First-principles data

HSE06 run on rutile germanium dioxide, substitutional Zr on the Ge site finished: nearest-neighbour distance d_NN of Zr (neighbour: O), charge 0 = 2.03 Å, displacement of Zr from the lattice site in charge state 0 = 0.01 Å
r²SCAN+rVV10 on r²SCAN geometries run on Be interstitial in a-InGaZnO4, charge +2, Fermi level at mid-gap, mean over cells' lowest sites (remark: not checked against measurements; a learned potential made the glass) finished: solution energy referenced to bulk Be = -5.21 eV, solution energy (atomic Be reference) = -9.09 eV
binary-encounter-Bethe (BEB) theory on Hartree-Fock orbitals with an ωB97M-V threshold run on gaseous SiH2Cl2, name: dichlorosilane (DCS) (remark: not checked against measurements) finished: electron-impact total ionization cross section (TICS) at 100 eV = 9.17 Å², electron-impact total ionization cross section (TICS) at 200 eV = 7.03 Å², electron-impact total ionization cross section (TICS) at 500 eV = 4.00 Å², electron-impact total ionization cross section (TICS) at 1000 eV = 2.39 Å²
RPBE at r²SCAN's lattice run on monoclinic hafnium oxide (P2_1/c), complex formed by substitutional Si on the Hf site and substitutional C on the O site, charge +4, at a 3-fold site of O, C1 symmetry, local vibrational mode: the 2nd highest of 3, mainly a stretch of O-C (remark: its lab check passed, but had no case like this) finished: wave number within the harmonic approximation = 1324 1/cm